r2SCAN gives rhombohedral AsCuGeS (R3m, #160) (lattice fixed to that of CuGeAsSe) a near-Fermi-level density of states (DOS, window half-width ≈ 0.2 eV) of 0.073 states/eV per atom.

LDA gives Y2IrAgC (P4/mmm) a near-Fermi-level density of states (DOS, window half-width ≈ 0.2 eV) of 0.317 states/eV per atom.

LDA gives triclinic Bi2In5SbSnTe (P1, #1) (remark: doubtful: it includes the strain energy of another functional's geometry) an energy of mixing ΔE_mix (reference states: In5SnSb3Te and In5SnBi3Te, both in space group P1) of 0.474 meV per atom.

PBEsol predicts that RbKPdBr4 (Pmmm) (+3.38% shear strain between [001] and [100]) (remark: doubtful) has a static dielectric constant of 5.6.

HSE12s gives hcp Au (uniaxially strained by +1% along [11-20], zero transverse strain) a frequency of the lowest Γ-point optical mode (negative values denote imaginary frequencies) of 47.12 1/cm.

HSE06 predicts that tetragonal LiMgNaSe2 (I-4m2, #119) has a mean atomic volume of 23.2 A^3/atom.

r2SCAN gives tetragonal Al6BaCu (P4/mmm, #123) a resistivity ρ at 300 K of 17.6 uOhm cm.

PBEsol+SOC gives Lu4Ir2AgAuC2 (I4/mmm) a computed band gap of 0.00 eV.